crystal	symmetry	system	method	remark	formation energy E_f [eV]
Ta2NbAl9	#139	point defect Al(Nb)×, 48-atom supercell, elemental reference states	AM05	doubtful: it includes the strain energy of another functional's geometry	3.08